Simulation summary

r2SCAN predicts that the (411) surface plane of LaZn11 (I41/amd, #141) has a specific surface energy of 1.24 J m-2.
RPBE gives the (110) surface of Fe9Co7 (Pm-3m) a RPBE adsorption energy of H of -0.492 eV, a ΔE_ads(CO) at the RPBE level of -1.29 eV and a RPBE adsorption energy difference ΔE_H − ΔE_CO of 0.80 eV.
r²SCAN, with faces that a learned potential relaxed and DFT didn't gives K2Mn2C12O12·2H2O (P21/c, #14) an energy of formation of a 5 nm nanocrystal based on surface slabs optimised with an ML potential instead of DFT of -1.069 eV atom⁻¹.
r2SCAN gives zinc-blende BP (F-43m) (remark: no self-trapped carrier was found) a self-trapped hole (STH) binding energy of 0.00 eV.
HSEsol predicts that Cs10AsNS8Cl4 (Imm2) has a calculated band-gap energy of 2.49 eV.
r²SCAN+U gives O24Sc7V9 (P1, #1) a mass per unit volume of 4.35 g cm⁻³ and a decomposition energy (negative if stable) of 13 meV/atom.
r2SCAN predicts that antiperovskite OSnSr3 has a magnetic moment per atom of 0.00 μB/atom.
r²SCAN+rVV10 gives 1T-HfTe2 (P-3m1, #164) a shear elastic modulus of 21 GPa and a Young modulus of 50 GPa.
r2SCAN predicts that TcIr7 (Fm-3m) has a bulk modulus B of 375 GPa.
r2SCAN gives C5Ti4W (C2/m, #12) (face: (1 0 1)) a (101) surface energy (lowest-energy termination) of 1.63 J m-2 and a work function of the most stable (101) termination of 3.90 eV.
r2SCAN predicts that the (010) surface of Tb2Ir2Ge (C2/c) has a work function φ of 3.54 eV.
r2SCAN gives D023 MnPd3 a crystal elongation from the Wulff construction of 1.01, an equilibrium morphology flatness of 1, a ⟨γ⟩_Wulff of 1.585 J m-2, an energy of formation of a 5 nm nanocrystal of -0.175 eV atom⁻¹ and a degree of sphericity of the equilibrium crystal habit of 0.93.
the study of a defect (r²SCAN, against HSE06's band edges) predicts that a Pb-for-Zn substitution in MgSe2Zn (Pmn21, #31) has an E_form (mid-gap Fermi level, growth conditions favoring the defect) of 1.09 eV.
r²SCANh predicts that In31RhTe16S32 (Cm) has a mass per unit volume of 4.34 g cm⁻³ and a decomposition energy (negative if stable) of 47 meV/atom.
r2SCAN predicts that the (210) surface plane of Ga2MgZr2 (P4/mbm, #127) has a specific surface energy of 1.77 J m-2.
optB86b-vdW gives SnS3 (P21/m) a magnetic moment per atom of 0.00 μB/atom.